Calculated properties

C8H4N2 (P21/c), at a pressure of 1.5 GPa by rVV10 -> me* 1.59 m₀